First-principles data

akimotoite (magnesium metasilicate), applied [11-20]–[0001] shear of +4.5% by HSE => calculated smallest direct gap 8.266 eV, strain energy 5.894 meV per atom, τ_shear 4.800 GPa; vs experimental value: unstrained MgSiO3 (enstatite, Pbca): band gap = 8.8 eV (300 K, normal-incidence specular reflectance)